CsICl2 (space group R-3m, no. 166) was studied in LDA, where its mixing energy relative to CsCl3 and CsI3 in the R-3m structure equals -141.4 meV atom⁻¹.